Computed values

r2SCAN meta-GGA gives SrBi6Te in P4/mmm a minimum plasma energy over polarizations of 3.83 eV, a planar-surface α$_s$ of 11 %, a −ε$_1$/ε$_2$ at 633 nm of 3.17, a spectral reflectance at 633 nm of 89 % and a daylight transmittance at a film thickness of 10 nm of 40 %.
r2SCAN+rVV10 gives H$_4$IrLi$_4$ in I4/m a minimum plasma energy over polarizations of 3.04 eV, a planar-surface α$_s$ of 59 %, a −ε$_1$/ε$_2$ at 633 nm of 0.33, a spectral reflectance at 633 nm of 30 %, a daylight transmittance at a film thickness of 10 nm of 92 % and a reflectance difference between polarizations at 633 nm of 74 points.
DFT (PBEsol) predicts that MnP-type palladium monogermanide in Pnma (wavelength: 633, thickness: 10) has a minimum plasma energy over polarizations of 4.46 eV, a spectral reflectance at 633 nm of 55 %, a −ε$_1$/ε$_2$ at 633 nm of 0.00, a L* of 80, an a* value of -1 and a b* value of 1.
r2SCAN+rVV10 gives ReO2F2 in P4/mmm a minimum plasma energy over polarizations of 0.12 eV, a planar-surface α$_s$ of 55 %, a −ε$_1$/ε$_2$ at 633 nm of 0.00, a spectral reflectance at 633 nm of 53 %, a daylight transmittance at a film thickness of 10 nm of 98 % and a reflectance difference between polarizations at 633 nm of 67 points.
r2SCAN meta-GGA predicts that TaN in P-62m has a minimum plasma energy over polarizations of 3.21 eV, a planar-surface α$_s$ of 54 %, a −ε$_1$/ε$_2$ at 633 nm of 0.00, a spectral reflectance at 633 nm of 43 % and a daylight transmittance at a film thickness of 10 nm of 31 %.
r2SCAN meta-GGA predicts that Pt2ZnIn2Sn in P-4m2 (wavelength: 633, thickness: 10) has a minimum plasma energy over polarizations of 6.78 eV, a spectral reflectance at 633 nm of 78 %, a −ε$_1$/ε$_2$ at 633 nm of 1.90, a L* of 84, an a* value of 1 and a b* value of 28.
r2SCAN meta-GGA predicts that As$_3$Ba$_2$Cu$_3$Na in P-62m (wavelength: 1550, thickness: 10) has a minimum plasma energy over polarizations of 0.38 eV, a transparency bandwidth above the lowest plasmon energy of 0.15 eV, a spectral reflectance at 1550 nm of 56 %, a −ε$_1$/ε$_2$ at 1550 nm of 0.44, a L* of 71 and an a* value of -13.
r2SCAN meta-GGA predicts that CaCdPd in P-62m (wavelength: 633, thickness: 10) has a minimum plasma energy over polarizations of 4.31 eV, a spectral reflectance at 633 nm of 74 %, a −ε$_1$/ε$_2$ at 633 nm of 1.36, a L* of 85, an a* value of 1 and a b* value of 15.